Simulation summary

Compound & Symmetry & System & Functional & Remark & Result \\
\hline
ordered IrPTe$_{0.75}$S$_{0.25}$ & R3, no. 146 & +3% biaxial strain parallel to (0001), zero out-of-plane strain & r2SCAN & - & energy relative to the unstrained cell 35.23 meV/atom; mean in-plane stress, positive in tension 9.785 GPa \\
AgCu2I4 & P-42m & +2.4% biaxial strain in the (001) plane, other dimensions held & PET-MAD-S 1.6 (machine-learned potential) & - & energy relative to the unstrained cell 5.518 meV/atom; mean in-plane stress, positive in tension 1.073 GPa \\
ordered Zn$_{0.5}$Cd$_{0.5}$S$_{0.5}$Se$_{0.5}$ & Cm, no. 8 & +1% equibiaxial strain in (001) & Stillinger-Weber (force field) & - & energy relative to the unstrained cell 1.819 meV/atom; mean in-plane stress, positive in tension 1.208 GPa \\
ordered MgTe$_{0.25}$Se$_{0.75}$ & Pm$\bar{3}$m, no. 221 & +2% biaxial strain parallel to (111), zero out-of-plane strain & PET-OMat-S (machine-learned potential) & - & energy relative to the unstrained cell 7.389 meV/atom; mean in-plane stress, positive in tension 2.512 GPa \\
ordered MgS$_{0.5}$Se$_{0.5}$ & P$\bar{4}$m2, no. 115 & +2.4% strain along the [001] axis, no transverse cell relaxation & vdW-DF2 & - & energy relative to the unstrained cell 2.862 meV/atom; uniaxial stress, positive in tension 1.413 GPa \\
SiC & P3m1 & +1.5% biaxial strain in the (11-20) plane & GFN1-xTB (tight binding) & - & energy relative to the unstrained cell 7.136 meV/atom; mean in-plane stress, positive in tension 6.624 GPa \\
calcium magnesium oxide (Ca$_3$MgO$_4$) & Cmmm, no. 65 & uniaxial strain ε = -1.6% along [001] & r2SCAN+D3(BJ) & - & energy relative to the unstrained cell 2.094 meV/atom; uniaxial stress, positive in tension -3.365 GPa \\
intermetallic Pt$_5$Au & P4/mmm, no. 123 & -2.4% equibiaxial strain in (001) & r2SCAN & doubtful & energy relative to the unstrained cell 12.54 meV/atom \\